[MVS] Ti2Pt9Ge (P4/mmm), neutral O interstitial, 24-atom cell: DOS within ~0.4 eV of EF = 0.545 states/eV per atom